Simulation summary

orthorhombic Ca3Rh4P4 in #71 by r2SCAN → Rh 4d orbital occupancy per atom 8.5, occupied Rh 4d band center relative to the Fermi level -3.04 eV, P 3p orbital occupancy per atom 3.8, occupied P 3p band center relative to the Fermi level -4.35 eV
cubic ScRuIn3 in #221 by r2SCAN → formation energy from the elements -0.37 eV per atom
trigonal CsNaNbCl6 in #163 by r2SCAN+rVV10 → first-neighbor distance r(Nb–Cl) 2.43 Å, first-neighbor distance r(Na–Cl) 2.75 Å, first-neighbor distance r(Cs–Cl) 3.42 Å
rhombohedral CeZnAsN in #166 by r2SCAN → VB1–VB2 splitting 0.00 eV
Cs3Sm2HoTe6 in C2/m by r2SCAN+rVV10 → electron effective mass along [010] 0.41 m₀, me* along a 0.41 m₀, electron effective mass perpendicular to the ab plane 0.61 m₀
hexagonal Y5Tl3 in #193 by r2SCAN → computed band gap Eg 0.00 eV
orthorhombic BaPtSn2 in #63 by r2SCAN → Ba 5p orbital occupancy per atom 6.0, occupied Ba 5p band center relative to the Fermi level -14.10 eV, Pt 5d orbital occupancy per atom 9.1, occupied Pt 5d band center relative to the Fermi level -3.49 eV, Sn 5s orbital occupancy per atom 1.6, occupied Sn 5s band center relative to the Fermi level -7.29 eV
Sr2MnN3 in P-1 by r2SCAN → Bader partial charge averaged over Sr sites 1.50 e, Bader partial charge averaged over Mn sites 1.44 e, Bader partial charge averaged over N sites -1.48 e
cubic RuIrZnGe in #216 by r2SCAN → average Bader volume of Ru 15.1 Å³, average Bader volume of Ir 17.7 Å³, average Bader volume of Zn 9.5 Å³, average Bader volume of Ge 11.6 Å³
AsTeO5 in C2/c by r2SCAN → Bader partial charge averaged over As sites 2.84 e, Bader partial charge averaged over Te sites 3.01 e, Bader partial charge averaged over O sites -1.17 e
tetragonal Ra2La2Cu2Ti2O11 in #123 by r2SCAN → effective mass of conduction electrons within the a–b plane 0.64 m₀
monoclinic K3Ba2NpO6 in #12 by r2SCAN+U → principal component of the electric field gradient at the barium site 18.3 ×10²¹ V/m², EFG asymmetry (Ba) 0.06, size of the Ba NMR quadrupolar coupling CQ 104 MHz, highest Ba NQR frequency 52.1 MHz
tetragonal RhCuZn2 in #139 by r2SCAN → optical reflectivity R at 450 nm 47 %, optical reflectivity R at 550 nm 55 %, optical reflectivity R at 633 nm 62 %, optical reflectivity R at 650 nm 62 %
tetragonal Mn2Fe4GeSi in #115 by r2SCAN → real part of the relative permittivity at 633 nm -0.22, imaginary part of the relative permittivity at 633 nm 19
monoclinic Ba2SrRhO6 in #12 by r2SCAN → Ba 5p orbital occupancy per atom 5.9, VBM-referenced center of mass of the occupied Ba 5p partial DOS -10.84 eV, Rh 4d orbital occupancy per atom 6.4, VBM-referenced center of mass of the occupied Rh 4d partial DOS -4.63 eV, O 2p orbital occupancy per atom 5.1, VBM-referenced center of mass of the occupied O 2p partial DOS -1.68 eV
tetragonal NiAl5 in #140 by r2SCAN → absorption cross section per particle volume (C_abs/V) for a small sphere immersed in water, 400 to 700 nm 7.6 μm²/μm³, absorption cross section per particle volume (C_abs/V) for a small sphere immersed in water, 700 to 1350 nm 3.1 μm²/μm³